With rev-vdW-DF2 with spin-orbit coupling, we obtain for a bilayer of GaSe-type GaInSe2 (Se-In-Ga-Se from the bottom) on GaSe-type GaInSe2 (Se-Ga-In-Se from the bottom) in AbbA BccB stacking (sites lettered from the bottom, anions in capitals) (remark: not checked against measurements) a difference in mean electrostatic potential at the atomic sites (upper layer minus lower) of -13.3 mV.
With HSE06 on r²SCAN+rVV10 geometries, we obtain for AbbA BccB stacking of GaSe-type Ga₂SeTe (Se-Ga-Ga-Te from the bottom) on GaSe-type Ga₂SeTe (Te-Ga-Ga-Se from the bottom) (atomic planes listed from the bottom, A/B/C for anions and a/b/c for cations) (remark: not checked against measurements) a difference in mean electrostatic potential at the atomic sites (upper layer minus lower) of -7.0 mV.